First-principles data

compound & space group & case & functional & remark & result \\
\hline
monoclinic hafnium oxide & #14 & Sc_Hf–Si_Hf, charge -1 & DFT-r2SCAN & such values missed their lab check, which had only other elements & initial-state Hf 4f binding-energy shift from the perfect crystal (one atom 3.7 Å from the defect's centre) -0.47 eV; initial-state Hf 4f binding-energy shift from the perfect crystal (one atom 4.3 Å from the defect's centre) -0.41 eV; initial-state Hf 4f binding-energy shift from the perfect crystal (one atom 4.4 Å from the defect's centre) -0.25 eV; initial-state Hf 4f binding-energy shift from the perfect crystal (one atom 4.9 Å from the defect's centre) -0.50 eV \\
HfZrO4 & Pc & C on O's site next to W on Hf's site, polar orthorhombic phase, Hf and Zr in alternate (001) planes, charge 0, on the O site with 2 Hf at 2.04 to 2.13 Å and 1 Zr at 2.17 Å & DFT-r2SCAN & such values missed their lab check, which had only other elements; the frozen core may make Hf's shifts 10 to 20% too large & initial-state Hf 4f binding-energy shift from the perfect crystal (one atom 3.0 Å from the defect's centre) -0.09 eV \\